Crystal; Space group; Functional; Result
intermetallic MnRuRhGa; No. 216; r2SCAN; "interband ε2 (3 eV) 20; interband ε2 (5 eV) 7.9"
intermetallic Li7Sn3; No. 11; r2SCAN; "interband ε2 (0.5 eV) 14; interband ε2 (0.75 eV) 12; interband ε2 (1 eV) 18; interband ε2 (1.25 eV) 20; interband ε2 (1.5 eV) 17; interband ε2 (2 eV) 15"